DFT results

[GGA-PBEsol] barium ruthenium nitride Ba2RuN2 [I4/mmm, tetragonal], neutral Ru interstitial, 25-atom cell, chemical potentials of the pure elements (remark: doubtful): ΔEf = 2.46 eV
[HISS] rubidium potassium cadmium arsenide RbKCd2As2 [P-3m1, trigonal], (11-20) facet, 9.0-Å-thick slab (remark: doubtful: it includes the strain energy of another functional's geometry): surface energy = 0.47 J/m²
[HSE06] S3 Se2 Te1 Zn6 [P3m1, trigonal], neutral Se vacancy defect (site 2 of 2), periodic cell with 36 atoms: calculated largest gap near EF = 1.186 eV, calculated HOMO-LUMO energy gap ΔEHL = 1.186 eV
[BEEF-vdW] ThAu2In, (110) film, about 12 Å thick, with Pd for the outermost Au: D(E) averaged from about 0.2 eV below to about 0.2 eV above EF = 0.572 states/eV per atom